GGA-PBEsol run on CoVSi4 (R-3m) finished: enthalpy of formation = -0.4 eV per atom
GGA-PBE run on Au₃Pd₃Sn₂ (Pm, no. 6) finished: enthalpy of formation = -0.3 eV per atom
GGA-PBE run on Ge₂NI (Pmn2₁, no. 31) (remark: doubtful: it includes the strain energy of another functional's geometry) finished: enthalpy of formation = 0.1 eV per atom
GGA-PBEsol run on SnGeSi (Cm) finished: enthalpy of formation = 0.1 eV per atom
GGA-PBE run on rutile zinc fluoride (remark: doubtful: it includes the strain energy of another functional's geometry) finished: enthalpy of formation = -2.3 eV per atom [measured: formation enthalpy -736.4 kJ/mol (298 K)]
optB88-vdW run on Mo₄SSe₃Te₄ (P3m1, no. 156) (remark: doubtful: it includes the strain energy of another functional's geometry) finished: enthalpy of formation = -0.4 eV per atom
PET-OMat-S (machine-learned potential) run on Hf₃Ti₃Al₆C₁₀ (P3̄m1, no. 164) finished: enthalpy of formation = -0.6 eV per atom
GGA-PBEsol run on NbCu (P6₃/mmc, no. 194) finished: enthalpy of formation = 0.6 eV per atom